TiCu₄Te₂S₂ (space group Fmm2, No. 42) | HSE06 | average bond length from Te to its 5 closest atoms: 2.595 Å